Computed values

DFT-PBE predicts that Mn3Pt4 intermetallic [I4/mmm] has a density of 15.22 g/cm³, an energy above competing phases of 12 meV/atom, a cohesive energy of 5.26 eV/atom and a states at Fermi level of 0.46 per eV per atom.

DFT-PBE predicts that ZrCo2B [R-3m] has a density of 7.41 g/cm³, an energy above competing phases of 296 meV/atom, a cohesive energy of 5.87 eV/atom and a states at Fermi level of 0.59 per eV per atom.

DFT-r2SCAN predicts that BaRhSbF [P4/nmm] (no spin) has a density of 6.88 g/cm³, a cohesive energy of 4.80 eV/atom and a states at Fermi level of 0.613 per eV per atom.

DFT-r2SCAN gives Ba2Ca3AuBi3 intermetallic [P63/mcm] (nonmagnetic calculation) a density of 6.44 g/cm³, a cohesive energy of 3.33 eV/atom and a states at Fermi level of 0.07 per eV per atom.

DFT-PBE predicts that CoScTaO5 (cobalt scandium tantalum oxide) [Cmc21] has a density of 5.88 g/cm³, an energy above competing phases of 98 meV/atom and a cohesive energy of 6.63 eV/atom.

DFT-r2SCAN predicts that Sc4Ru3Cu4Zn7 intermetallic [P4/mmm] (nonmagnetic calculation) has a density of 7.41 g/cm³, a cohesive energy of 3.65 eV/atom and a states at Fermi level of 0.38 per eV per atom.

r2SCAN+D4 predicts that SeBr3Cl [I-43m] has a density of 3.89 g/cm³ and an energy above competing phases of 6 meV/atom.

r2SCAN+rVV10 gives ThUTe (thorium uranium telluride) [P4mm] a density of 12.39 g/cm³, an energy above competing phases of 317 meV/atom, a cohesive energy of 5.49 eV/atom and a states at Fermi level of 1.11 per eV per atom.